Formula, Symmetry, Case, Theory, Remark, Result
orthorhombic TiNb5Ge2, Amm2, -, r2SCAN+D3(BJ)-ATM, -, N(E) within ~0.4 eV of EF 0.692 states/eV per atom; mixing energy relative to Ti3Ge and Nb3Ge in the Cmcm structure 31.45 meV/atom
La2AgCu3As4, C222, "Zn substituting for As (site 2 of 3), 1 in 12", DFT-r2SCAN, -, N(E) within ~0.4 eV of EF 0.188 states/eV per atom
Ca2Zn7Al, P-4m2, -, r2SCAN+SOC, -, N(E) within ~0.4 eV of EF 0.422 states/eV per atom
orthorhombic CuAu11Si2, Immm, mid pair, r2SCAN+SOC, -, N(E) within ~0.4 eV of EF 0.306 states/eV per atom
monoclinic Mg2Pd5Au5, C2/m, -, HSE12s, -, N(E) within ~0.4 eV of EF 0.245 states/eV per atom
tetragonal ZrGaSe, P4/nmm, "sulfur atom occupying a selenium lattice site, substitution level 1/8", DFT-PBEsol, -, N(E) within ~0.4 eV of EF 0.486 states/eV per atom
trigonal WMo2VS8, P3m1, "arsenic atom occupying a sulfur lattice site (site 4 of 8), substitution level 1/24", rVV10, -, N(E) within ~0.4 eV of EF 0.213 states/eV per atom; spin polarization near the Fermi level 9.79 %; net magnetic moment of the simulation cell (spin only) 2.427 μB; maximum site-projected spin moment 0.710 μB
trigonal Co7Ag5Cu2, P3m1, -, DFT-r2SCAN, -, N(E) within ~0.4 eV of EF 0.599 states/eV per atom; spin polarization near the Fermi level -54.83 %; maximum site-projected spin moment 2.020 μB
hexagonal Ta2NbMoSe8, P-6m2, "bismuth atom occupying a tantalum lattice site, x_Bi = 16.7%", r2SCAN+rVV10, -, N(E) within ~0.4 eV of EF 0.456 states/eV per atom
orthorhombic SnSb3, Pmm2, "neutral vacancy on the antimony sublattice (next to 6 Sb), supercell of 32 atoms", DFT-PBEsol, doubtful: it relaxed to a cell whose proportions differ from the given one's by over 8%, N(E) within ~0.4 eV of EF 0.507 states/eV per atom
Ag9ZnIn2, P4/mmm, -, DFT-HSE06, -, N(E) within ~0.4 eV of EF 0.254 states/eV per atom
CaMg5La2, C2/m, "neutral Mg vacancy (next to 4 Ca and 8 Mg), 32-atom cell", optB88-vdW, -, N(E) within ~0.4 eV of EF 0.849 states/eV per atom
tetragonal Sc5Sb4Se, I4/m, -, DFT-r2SCAN, -, N(E) within ~0.4 eV of EF 0.325 states/eV per atom
orthorhombic Au4In5Sn3, Fmm2, "neutral vacancy on the gold sublattice, supercell of 24 atoms", DFT-r2SCAN, doubtful, N(E) within ~0.4 eV of EF 0.335 states/eV per atom
monoclinic Mg4Pd5Au4, C2/m, "mercury atom occupying a gold lattice site (site 1 of 2), x_Hg = 12.5%", DFT-HSE06, -, N(E) within ~0.4 eV of EF 0.279 states/eV per atom
orthorhombic HfTaNb6, Amm2, -, r2SCAN+SOC, -, N(E) within ~0.4 eV of EF 1.332 states/eV per atom